{"compound": "amorphous multicomponent oxide with In, Ga and Zn cations in a mole ratio of 3:2:1", "system": "24 Ga atoms, undefected host, quenched structure no. 7", "method": "LAK on r2SCAN geometries", "remark": "such values missed their lab check; a learned potential made the glass", "mean size of the quadrupole coupling C_Q of ⁷¹Ga (over all) [MHz]": 16.0, "mean size of the quadrupole coupling C_Q of ⁷¹Ga (over the 14 bonded to 4 O) [MHz]": 16.6, "mean size of the quadrupole coupling C_Q of ⁷¹Ga (over the 10 bonded to 5 O) [MHz]": 15.3}
{"compound": "amorphous multicomponent oxide with In, Ga and Zn cations in a mole ratio of 3:1:2", "system": "H atom (neighbours In at 1.81 Å (which has 5 O); nearest O at 2.69 and 2.72 Å) at an O vacancy with one H 2.1 Å away (charge -1; as H on metal; the missing O was bonded to 3 In; the metals nearest to the vacant site are In at 1.8 Å, In at 2.1 Å, In at 2.5 Å, In at 3.7 Å and In at 3.7 Å)", "method": "HSE06 on r2SCAN geometries", "remark": "such values missed their lab check, which had only other elements; a learned potential made the glass; the structure isn't a minimum in HSE06; it may ionize in a larger cell; metals trap two of the electrons, and in HSE06 such forms are almost never as stable as charge +1", "quadrupole coupling C_Q of ²H [MHz]": 0.044, "field-gradient asymmetry η": 0.25}
{"compound": "fifth transition state in the aqueous cleavage of the Si-N bond of Si(NHSiH3)F2-NHSiH3 (a cluster model of silicon nitride) by two HF", "system": "3 further explicit waters, etchant at 1 mol/L, its parts already together, associative path; at this point: 2 H transfers", "method": "B3LYP-D4/C-PCM", "Si-N distance (bond to the leaving group) [Å]": 1.945, "magnitude of the imaginary frequency [cm-1]": 466}
{"compound": "single adatom of W on Ru(0001) with one quarter of its top-layer sites taken by Ag", "method": "DFT (PBEsol)", "remark": "the added element's arrangement is assumed", "distance to the nearest Ru atom (at the easiest hop's saddle) [Å]": 2.15, "height above the clean surface's outermost atom (at the easiest hop's saddle) [Å]": 1.39, "Bader charge (at the easiest hop's saddle) [e]": 0.50, "magnitude of its Hirshfeld spin moment (at the easiest hop's saddle) [μB]": 0.00}